Computed values

We ran PET-OMat-S (machine-learned potential) on silicon replacing aluminum (Si_Al) in AlB2P3 [#36] (1 in 12) and found that its substitution energy E_sub is 0.8 eV.
When selenium replacing chlorine (Se_Cl) (next to 6 K) in NaK2Cl3 [#164] (1 in 12) is calculated with PBEsol, the substitution energy E_sub is 3.5 eV.